DFT results

## CsK2TiBr6 (P1)
r2SCAN+U+rVV10 results
Nv at 300 K: 5.2e+20 per cm³
E(VB) − E(VB−1) in the spin channel of the valence-band maximum: 1.01 eV
magnitude of the VBM offset between spin channels: 1.07 eV